DFT results

formula; symmetry; case; functional; remark; work function [eV]; observed
TaNb2HfC3; R3m; (11-20) face, t_film = 4.8 Å; DFT (PBE); -; 3.64; -
Ni2PAs; C2/m; (010) surface, 7.0 Å film; RPBE; -; 4.53; -
PtBi2; P31m; (10-10) face, t_film = 5.8 Å; DFT (PBE); -; 4.22; -
HfNbS4; P2/m; nanosheet, layer count 1; rev-vdW-DF2; -; 5.68; -
PdNiSi2; -; slab model of the (010) surface, thickness ≈ 11 Å, indices referred to the ordered cell, Ge substituted for the outermost Si; DFT (PBEsol); -; 4.67; -
V; Im-3m; (110) face, t_film = 10.6 Å; DFT (PBEsol); -; 4.86; V (bcc, Im-3m): work function 4.11 eV (photoelectric)
rock-salt TiN; Fm-3m; (001) surface, 12.6 Å film; DFT (PBEsol); -; 2.95; TiN (Fm-3m): work function 4.7 eV
NbSSe; -; P on the Se site in a sheet, 14.3% P doping; r²SCAN+rVV10; doubtful; 5.99; -